Calculated properties

Calculations on the (111) surface of cubic ZrAl3 (11.8 Å film) with GGA-PBEsol yield a mean NN distance of 2.825 Å, a z_max − z_min of the slab's atomic positions of 9.829 Å and a min. internuclear distance of 2.770 Å. With r²SCAN, we obtain for the (110) surface of Y4HfRh5 (P4/mmm) (4.7 Å film) a mean NN distance of 2.712 Å, a z_max − z_min of the slab's atomic positions of 2.568 Å and a min. internuclear distance of 2.544 Å. Calculations on a sheet of PtS2 (Pbca) (4 layers) with r2SCAN+rVV10 yield a mean NN distance of 2.182 Å, a separation of the outermost nuclei along the surface normal of 13.31 Å and an average interlayer spacing of 4.007 Å. Calculations on the (10-11) surface of CaMg3 (P63/mmc) (3.9 Å film) with r²SCAN yield a mean NN distance of 3.109 Å, a z_max − z_min of the slab's atomic positions of 2.673 Å and a min. internuclear distance of 2.976 Å. Calculations on the (100) surface of As1 Au1 Te1 (C2/m, #12) (11.5 Å film) with r²SCAN yield a mean NN distance of 2.523 Å, a z_max − z_min of the slab's atomic positions of 10.36 Å and a min. internuclear distance of 2.439 Å. With r²SCAN, we obtain for the (010) surface of Si4 Sr5 (C2/m, #12) (4.8 Å film) a mean NN distance of 2.772 Å, a z_max − z_min of the slab's atomic positions of 5.066 Å and a min. internuclear distance of 2.326 Å. Calculations on the (10-10) surface of Au1 Ga1 Pd2 Sc4 (R-3m, #166) (5.4 Å film) with r²SCAN yield a mean NN distance of 2.680 Å, a z_max − z_min of the slab's atomic positions of 4.167 Å and a min. internuclear distance of 2.560 Å. With r²SCAN, we obtain for the (010) surface of C1 Mo2 (Pnnm, #58) (13.0 Å film) a mean NN distance of 2.082 Å, a z_max − z_min of the slab's atomic positions of 11.64 Å and a min. internuclear distance of 2.019 Å. Calculations on the (001) surface of Y2PtSi (P21/m) (7.3 Å film) with r²SCAN yield a mean NN distance of 2.778 Å, a z_max − z_min of the slab's atomic positions of 5.883 Å and a min. internuclear distance of 2.666 Å. With r²SCAN, we obtain for the (100) surface of Cu1 Ga1 Si2 Sr1 (I-4m2, #119) (8.5 Å film) a mean NN distance of 2.585 Å, a z_max − z_min of the slab's atomic positions of 6.832 Å and a min. internuclear distance of 2.411 Å. With GGA-PBEsol, we obtain for the (001) surface of La8 Pd1 Sn2 (C2/m, #12) (19.3 Å film) a mean NN distance of 3.095 Å, a z_max − z_min of the slab's atomic positions of 18.32 Å and a min. internuclear distance of 2.776 Å. Calculations on the (100) surface of Cu1 Mg4 Rh3 (I4/mmm, #139) (4.4 Å film) with r²SCAN yield a mean NN distance of 2.612 Å, a z_max − z_min of the slab's atomic positions of 2.766 Å and a min. internuclear distance of 2.582 Å. Calculations on the (010) surface of Ca1 Pt1 Si1 (P21/c, #14) (5.7 Å film) with r²SCAN yield a mean NN distance of 2.516 Å, a z_max − z_min of the slab's atomic positions of 4.584 Å and a min. internuclear distance of 2.285 Å. With GGA-PBEsol, we obtain for the (11-20) surface of Mn2 Si1 Y1 (R3m, #160) (9.6 Å film) (remark: doubtful) a mean NN distance of 2.407 Å, a z_max − z_min of the slab's atomic positions of 8.001 Å and a min. internuclear distance of 2.163 Å. With r²SCAN, we obtain for the (100) surface of Bi2 Se2 Te1 (Immm, #71) (8.5 Å film) a mean NN distance of 2.708 Å, a z_max − z_min of the slab's atomic positions of 7.099 Å and a min. internuclear distance of 2.626 Å. With GGA-PBEsol, we obtain for the (101) surface of Cr2 Rh3 Zn1 (P4/mmm, #123) (8.5 Å film) a mean NN distance of 2.509 Å, a z_max − z_min of the slab's atomic positions of 7.386 Å and a min. internuclear distance of 2.377 Å.